First-principles data

Sn2VTiS8 in P-3m1 was studied in rVV10, where its incompressibility equals 40 GPa. Sn13C in Imm2 was studied in PET-OMAD-S (machine-learned potential), where its incompressibility equals 44 GPa. Within PBEsol, InCu2Mn6 in Immm (remark: not the ground state; doubtful) is found to have an incompressibility of 214 GPa. double perovskite NbLaCa2O6 was studied in MACE-MPA-0 (machine-learned potential), where its incompressibility equals 122 GPa. Fe2WV2 in R-3m was studied in r2SCAN (remark: doubtful), where its incompressibility equals 186 GPa. CoFe6Mn in Pmm2 was studied in PET-OMat-S (machine-learned potential), where its incompressibility equals 145 GPa. Ba4AsSe3 in Pm-3m was studied in r2SCAN, where its incompressibility equals 37 GPa. Within PET-OMat-S (machine-learned potential), ZnMn3 in R-3m is found to have an incompressibility of 72 GPa. Within SevenNet-0 (machine-learned potential), BiTi2Zr2Sb in I4mm is found to have an incompressibility of 112 GPa. Within MACE-MPA-0 (machine-learned potential), Pb3CGe2 in P-4m2 is found to have an incompressibility of 45 GPa. Within PBEsol, Sn4C5 in C2/m is found to have an incompressibility of 122 GPa. ordered Ga0.2Al0.8As in I-4m2 was studied in PBEsol, where its incompressibility equals 72 GPa. Within HSE06, Zn2Ni4HfGe in P4/mmm is found to have an incompressibility of 161 GPa. neon in Fm-3m (at 4 GPa) was studied in LDA, where its incompressibility equals 32 GPa. Experiment gives Ne (solid, Fm-3m) at ambient pressure a bulk modulus of 1 GPa. Within r2SCAN, CoIr2Nb in Ama2 (on the lattice of WIr2Co) is found to have an incompressibility of 354 GPa. Within HSE06, selenium in Pm-3m is found to have an incompressibility of 82 GPa. Measurements on Se (phase not stated) find a bulk modulus of 9.1 GPa (measurement temperature between 1 and 300 K). ordered AlP0.2As0.6Sb0.2 in C2 (C2 order with 50% unlike pairs) was studied in PBEsol, where its incompressibility equals 70 GPa. AlRuNbMg in F-43m was studied in LDA, where its incompressibility equals 174 GPa. Au5Fe in Cmmm was studied in PET-OMat-S (machine-learned potential) (remark: not the ground state), where its incompressibility equals 133 GPa. Ag5Au4 in I4/mmm was studied in EAM (force field), where its incompressibility equals 122 GPa. CuAgCo4 in Amm2 was studied in r2SCAN, where its incompressibility equals 162 GPa. Within SevenNet-0+D3(BJ) (machine-learned potential), ZnCa2O3 in P-3m1 is found to have an incompressibility of 126 GPa. Within MACE-MPA-0 (machine-learned potential), Bi2TiSb in Cmc21 is found to have an incompressibility of 71 GPa. LiIr4Ca2Si3 in P-4m2 was studied in r2SCAN, where its incompressibility equals 150 GPa. ZnIrCa2O6 in R3 was studied in MACE-MPA-0 (machine-learned potential), where its incompressibility equals 103 GPa. Within r2SCAN, Ni2CoSi3 in P4/mmm is found to have an incompressibility of 218 GPa. Within PET-OMat-S (machine-learned potential), Mg3Pt2 in P-3m1 is found to have an incompressibility of 85 GPa. Within PBEsol, RbCs3OI2 in Immm is found to have an incompressibility of 11 GPa. VWCd2N4 in P-6m2 was studied in PET-OMat-S (machine-learned potential), where its incompressibility equals 195 GPa. Within PET-OMAD-S (machine-learned potential), LaRbSe2 in R-3m is found to have an incompressibility of 34 GPa. K5AgO2Se in P4/mmm was studied in PBEsol, where its incompressibility equals 26 GPa. In2Al3AsBi4 in R3m was studied in PET-MAD-S 1.6 (machine-learned potential), where its incompressibility equals 44 GPa.